[r²SCAN] VCrCoIr (Pmmm): states at the Fermi level = 0.68 per eV per atom
[r²SCAN] BaPd₂Ga₂Al (Cmcm): states at the Fermi level = 0.42 per eV per atom